| compound | symmetry | system | theory | remark | result | experiment |
|---|---|---|---|---|---|---|
| anti-CdI2-type Ti2O | - | - | r2SCAN meta-GGA | - | cell length a 2.953 Å; lattice parameter c 4.810 Å; ρ 5.108 g cm⁻³; average nearest-neighbour interatomic distance 2.139 Å | a = 2.959 Å (anti-CdI2 type, 298 K), density 5 g/cm³ (hexagonal, X-ray density) |
| trigonal B4N3P | P3m1, #156 | - | DFT (PBEsol) | - | D(E) averaged from about 0.2 eV below to about 0.2 eV above EF 0.090 states/eV per atom | - |
| orthorhombic Sc2HfN | Immm, #71 | - | DFT (PBEsol) | without LO-TO splitting | ω_max(Γ) 513 cm⁻¹ | - |
| LaIr2B2N | I4/mmm | -0.8% uniaxial strain along [001] | optB88-vdW | - | D(E) averaged from about 0.2 eV below to about 0.2 eV above EF 0.160 states/eV per atom; energy difference ΔE with respect to the unstrained lattice 0.516 meV per atom; uniaxial stress (tension positive) -1.752 GPa | - |
| Mg2Pd3Sn | P-3m1 | - | r2SCAN meta-GGA | - | average volume per atom 16.4 Å^3/atom | - |
| monoclinic Na2Li2PtO4 | C2/m, #12 | - | SevenNet-0 (machine-learned potential) | - | average volume per atom 11.7 Å^3/atom | - |
| tetragonal TaIr | P4/mmm, #123 | - | HSE06 hybrid DFT | - | D(E) averaged from about 0.2 eV below to about 0.2 eV above EF 0.608 states/eV per atom; Fermi velocity averaged over the Fermi surface 7.464 10⁵ m/s | - |
| rhombohedral YSc3C2 | R-3m, #166 | - | MS-B86bl | - | D(E) averaged from about 0.4 eV below to about 0.4 eV above EF 0.663 states/eV per atom; ΔE_mix vs. R-3m Y2C and R-3m Sc2C 18.75 meV per atom | - |
| triclinic Mg3Zn3S2Se2Te2 | P1, #1 | - | r2SCAN meta-GGA | - | average volume per atom 25.3 Å^3/atom | - |
| orthorhombic NbTiSi4 | Amm2, #38 | - | DFT (PBEsol) | - | average volume per atom 14.3 Å^3/atom | - |
| tetragonal ScSnTe | P4/nmm, #129 | biaxially strained by +0.5% in the (001) plane | SevenNet-0 (machine-learned potential) | without LO-TO splitting | ω_max(Γ) 190 cm⁻¹ | - |
| monoclinic Y4S5Te | C2/m, #12 | - | HSE06 hybrid DFT | - | calculated minimum direct band gap 1.147 eV; mh* (harmonic average over directions) 0.581 m0 | - |